the reactant complex of the gas-phase abstraction Ir(Me-amd)(CO)2 + Cl → Ir(CH3NC(CH2)NCH3)(CO)2 + HCl (doublet; Me-amd: N,N'-dimethylacetamidinate) was studied in ωB97M-V//ωB97X-D3(BJ) (remark: not checked against measurements), where its enthalpy at 298 K with respect to the infinitely separated reactants equals -187.8 kJ mol⁻¹.
the product complex of the gas-phase protolysis PtF6 + (CH3)3CNH2 → Pt((CH3)3CNH)F5 + HF (triplet) was studied in PW6B95-D3(BJ)//ωB97X-D3(BJ) (remark: not checked against measurements; strong spin-orbit coupling is left out), where its enthalpy at 298 K with respect to the infinitely separated reactants equals -290.6 kJ mol⁻¹.
Within r²SCAN-D4//ωB97X-D3(BJ), the product complex of the gas-phase ligand exchange ScBr3 + Al(N(CH3)2)3 → Sc(N(CH3)2)Br2 + Al(N(CH3)2)2Br (singlet) (remark: not checked against measurements) is found to have an enthalpy at 298 K with respect to the infinitely separated reactants of -245.8 kJ mol⁻¹.
the reactant complex of the gas-phase protolysis Ru(CH3)Cp(CO)2 + HCOOH → Ru(HCOO)(CH3)(CO)2 + CpH (singlet) was studied in PW6B95-D3(BJ)//ωB97X-D3(BJ) (remark: not checked against measurements), where its enthalpy at 298 K with respect to the infinitely separated reactants equals -21.5 kJ mol⁻¹.
the reactant complex of the gas-phase protolysis NbF5 + CH3SH → Nb(CH3S)F4 + HF (singlet) was studied in ωB97M-V//ωB97X-D3(BJ) (remark: not checked against measurements), where its enthalpy at 298 K with respect to the infinitely separated reactants equals -68.5 kJ mol⁻¹.
Within PBE0-D3(BJ)//ωB97X-D3(BJ), the association complex formed by CuI and TiCl4 in the gas phase before they exchange ligands to yield CuCl and TiCl3I (spin singlet) (remark: not checked against measurements) is found to have an enthalpy at 298 K with respect to the infinitely separated reactants of -85.3 kJ mol⁻¹.
the pre-reactive complex for the protonolysis reaction In(CH3O)F2 + CH3OH → In(CH3O)2F + HF in the gas phase (spin singlet) was studied in ωB97M-V//ωB97X-D3(BJ) (remark: not checked against measurements), where its enthalpy at 298 K with respect to the infinitely separated reactants equals -97.3 kJ mol⁻¹.
the post-reaction complex of the ligand exchange Ti(CH3)I3 + Al(CH3)3 → Ti(CH3)2I2 + Al(CH3)2I in the gas phase (spin singlet) was studied in ωB97M-V//ωB97X-D3(BJ) (remark: not checked against measurements), where its enthalpy at 298 K with respect to the infinitely separated reactants equals -56.5 kJ mol⁻¹.
the reactant complex of the gas-phase protolysis Sn(CH3O)(CH3)3 + CH3OH → Sn(CH3O)2(CH3)2 + CH4 (singlet) was studied in ωB97M-V//ωB97X-D3(BJ) (remark: not checked against measurements), where its enthalpy at 298 K with respect to the infinitely separated reactants equals -33.6 kJ mol⁻¹.
Within ωB97M-V//ωB97X-D3(BJ), the product complex of the gas-phase protolysis Ru(CH3)Cp(CO)2 + N2H4 → Ru(NH2NH)(CH3)(CO)2 + CpH (spin singlet) (remark: not checked against measurements) is found to have an enthalpy at 298 K with respect to the infinitely separated reactants of 68.5 kJ mol⁻¹.
Within PBE0-D3(BJ)//ωB97X-D3(BJ), an intermediate of the gas-phase oxidative addition MoHCp(CO)2 + H2 → MoH3Cp(CO)2 (singlet, with both the old and the new bonds) (remark: not checked against measurements) is found to have an enthalpy at 298 K with respect to the infinitely separated reactants of -108.8 kJ mol⁻¹.
the association complex formed by InF3 and SiCl(CH3)3 in the gas phase before they exchange ligands to yield InClF2 and SiF(CH3)3 (spin singlet) was studied in PW6B95-D3(BJ)//ωB97X-D3(BJ) (remark: not checked against measurements), where its enthalpy at 298 K with respect to the infinitely separated reactants equals -81.9 kJ mol⁻¹.
Within PBE0-D3(BJ)//ωB97X-D3(BJ), the exit-channel complex of the protolysis Hf(CH3O)4(g) + HI(g) → Hf(CH3O)3I(g) + CH3OH(g) (spin singlet) (remark: not checked against measurements) is found to have an enthalpy at 298 K with respect to the infinitely separated reactants of -89.1 kJ mol⁻¹.
the post-reaction complex of the ligand exchange BH2CH3 + SiH4 → BH3 + SiH3CH3 in the gas phase (spin singlet) was studied in r²SCAN-D4//ωB97X-D3(BJ) (remark: not checked against measurements), where its enthalpy at 298 K with respect to the infinitely separated reactants equals -49.6 kJ mol⁻¹.
the reactant complex of the gas-phase ligand exchange ScCp2Cl + Al(CH3)3 → Sc(CH3)CpCl + Al(CH3)2Cp (spin singlet) was studied in PBE0-D3(BJ)//ωB97X-D3(BJ) (remark: not checked against measurements), where its enthalpy at 298 K with respect to the infinitely separated reactants equals -113.0 kJ mol⁻¹.
Within ωB97M-V//ωB97X-D3(BJ), the reactant complex for gas-phase abstraction from Ga(C2H5)3 by atomic fluorine to give Ga(CH3CH)(C2H5)2 and HF (doublet state) (remark: not checked against measurements) is found to have an enthalpy at 298 K with respect to the infinitely separated reactants of -307.6 kJ mol⁻¹.
an intermediate in the gas-phase oxidative addition of SiH2Cl2 to RuCl2(CO)2 to give RuH(SiHCl2)Cl2(CO)2 (on the singlet surface, new bonds made with the old ones still present) was studied in PW6B95-D3(BJ)//ωB97X-D3(BJ) (remark: not checked against measurements), where its enthalpy at 298 K with respect to the infinitely separated reactants equals -78.1 kJ mol⁻¹.
the product complex of the gas-phase abstraction Ru(C6H6)(chd) + O → Ru(cyclo[CH2CHCHCHCHCH])(C6H6) + OH (triplet; chd: 1,3-cyclohexadiene) was studied in r²SCAN-D4//ωB97X-D3(BJ) (remark: not checked against measurements), where its enthalpy at 298 K with respect to the infinitely separated reactants equals -283.4 kJ mol⁻¹.
Within PW6B95-D3(BJ)//ωB97X-D3(BJ), the reactant complex of the gas-phase ligand exchange TiHCpCl2 + AlH3 → TiH2CpCl + AlH2Cl (spin singlet) (remark: not checked against measurements) is found to have an enthalpy at 298 K with respect to the infinitely separated reactants of -120.3 kJ mol⁻¹.
Within ωB97M-V//ωB97X-D3(BJ), the reactant complex of the gas-phase abstraction Sc(Me-amd)Cp2 + H → Sc(CH3NC(CH2)NCH3)Cp2 + H2 (doublet; Me-amd: N,N'-dimethylacetamidinate) (remark: not checked against measurements) is found to have an enthalpy at 298 K with respect to the infinitely separated reactants of 0.6 kJ mol⁻¹.
Within r²SCAN-D4//ωB97X-D3(BJ), the reactant complex of the gas-phase insertion Pt(CH3)2(cod) + SiHCl → Pt(SiHClCH3)(CH3)(cod) (singlet; cod: 1,5-cyclooctadiene) (remark: not checked against measurements) is found to have an enthalpy at 298 K with respect to the infinitely separated reactants of -106.6 kJ mol⁻¹.
Within r²SCAN-D4//ωB97X-D3(BJ), the product complex of the gas-phase ligand exchange BH(CH3)2 + BH3 → BH2CH3 + BH2CH3 (spin singlet) (remark: not checked against measurements) is found to have an enthalpy at 298 K with respect to the infinitely separated reactants of -149.0 kJ mol⁻¹.
the post-reaction complex of the ligand exchange Al(CH3)2Cl + BCl3 → Al(CH3)Cl2 + BCl2CH3 in the gas phase (spin singlet) was studied in r²SCAN-D4//ωB97X-D3(BJ) (remark: not checked against measurements), where its enthalpy at 298 K with respect to the infinitely separated reactants equals -139.7 kJ mol⁻¹.
the entrance-channel complex between Ir(acac)(CO) and HBr on the gas-phase oxidative-addition path to IrH(acac)Br(CO) (singlet; acac: acetylacetonate) was studied in PW6B95-D3(BJ)//ωB97X-D3(BJ) (remark: not checked against measurements), where its enthalpy at 298 K with respect to the infinitely separated reactants equals -103.0 kJ mol⁻¹.
Within r²SCAN-D4//ωB97X-D3(BJ), the reactant complex of the gas-phase ligand exchange SiH2(CH3)(N(CH3)2) + BH3 → SiH3N(CH3)2 + BH2CH3 (singlet) (remark: not checked against measurements) is found to have an enthalpy at 298 K with respect to the infinitely separated reactants of -142.5 kJ mol⁻¹.
Within ωB97M-V//ωB97X-D3(BJ), the reactant complex of the gas-phase protolysis ReF6 + N2H4 → Re(NH2NH)F5 + HF (doublet) (remark: not checked against measurements; spin-contaminated; strong spin-orbit coupling is left out) is found to have an enthalpy at 298 K with respect to the infinitely separated reactants of -73.0 kJ mol⁻¹.
the complex of Al(SiCl3)(CH3)2 with SiCl4 resulting from gas-phase silyl group transfer between Al(CH3)2Cl and Si2Cl6 (spin singlet) was studied in PBE0-D3(BJ)//ωB97X-D3(BJ) (remark: not checked against measurements), where its enthalpy at 298 K with respect to the infinitely separated reactants equals 34.4 kJ mol⁻¹.
Within r²SCAN-D4//ωB97X-D3(BJ), the association complex formed by HfH3I and AlH3 in the gas phase before they exchange ligands to yield HfH4 and AlH2I (spin singlet) (remark: not checked against measurements) is found to have an enthalpy at 298 K with respect to the infinitely separated reactants of -189.4 kJ mol⁻¹.
the association complex formed by Hf(CH3)Cl3 and Al(CH3)3 in the gas phase before they exchange ligands to yield Hf(CH3)2Cl2 and Al(CH3)2Cl (spin singlet) was studied in PBE0-D3(BJ)//ωB97X-D3(BJ) (remark: not checked against measurements), where its enthalpy at 298 K with respect to the infinitely separated reactants equals -81.6 kJ mol⁻¹.
Within r²SCAN-D4//ωB97X-D3(BJ), the pre-reactive complex for the protonolysis reaction TaBr3F2 + HF → TaBr2F3 + HBr in the gas phase (spin singlet) (remark: not checked against measurements) is found to have an enthalpy at 298 K with respect to the infinitely separated reactants of -32.2 kJ mol⁻¹.
the product complex of the gas-phase ligand exchange Nb(N(CH3)2)5 + Al(CH3)3 → Nb(N(CH3)2)4(CH3) + Al(N(CH3)2)(CH3)2 (spin singlet) was studied in PW6B95-D3(BJ)//ωB97X-D3(BJ) (remark: not checked against measurements), where its enthalpy at 298 K with respect to the infinitely separated reactants equals -90.0 kJ mol⁻¹.
Within r²SCAN-D4//ωB97X-D3(BJ), the gas-phase complex formed between ZrCl4 and (CH3)2NNH2 before protolysis releases HCl and leaves Zr(CH3N(CH3)NH)Cl3 (spin singlet) (remark: not checked against measurements) is found to have an enthalpy at 298 K with respect to the infinitely separated reactants of -100.8 kJ mol⁻¹.